formula; symmetry; method; remark; net moment [μB/atom]
MnCo2B; Pna21; r²SCAN; -; 1.47
Cs2CrCl4F2; C2/m; r²SCAN+U+rVV10; the magnetic order is undecided; 0.00
BaPbO2; Cc, no. 9; r²SCAN+rVV10; -; 0.00
RhIrO4; P2/c, no. 13; r²SCAN; -; 0.00
CsNbCl6; P63mc, no. 186; GGA-PBE; -; 0.00
Y2Cu2SeS3; P-1, no. 2; r²SCAN; -; 0.00
As2SeS; P1; r²SCAN+rVV10; -; 0.00
Eu3Pt7B2; R-3m, no. 166; r²SCAN; -; 1.73
Ca2MnTcO6; P21/c, no. 14; r²SCAN; -; 0.00
Zr3Ti2Si3; P63/mcm, no. 193; GGA-PBE; -; 0.00
LiPdRhF6; R3, no. 146; GGA-PBE; -; 0.22
Cs3Ru4P5; C2/m; r²SCAN; -; 0.00